Simulation summary

Formula	Symmetry	Case	Method	Result
MnC₂O₆	P2₁/c	2D sheet, 1-layer	PBE+D3(BJ)	cleavage energy 0.10 J/m2
Mo₃Se₂S₄	-	2D sheet	PBEsol	electron affinity 4.15 eV